Crystal & Space group & Case & Method & Result \\
\hline
wurtzite GaN & P6$_{3}$mc & interstitial O atom, charge -2 & DFT-PBEsol & O–N distance (4th to 6th nearest N atoms) 2.50 Å; bond-stretching force constant k between O and its 4th through 6th closest N atoms 5.6 eV/Å² \\
wurtzite AlN & - & interstitial O atom, neutral & DFT-PBEsol & nearest-neighbor O–N distance 1.47 Å; O–N stretching force constant for the nearest N atom 20.9 eV/Å²; nearest-neighbor O–Al distance 1.75 Å; O–Al stretching force constant for the nearest Al atom 16.5 eV/Å²; d(O–Al) for the 2nd closest Al atom 1.84 Å; radial O–Al force constant k$_{r}$ (2nd closest neighbouring Al atom) 9.6 eV/Å² \\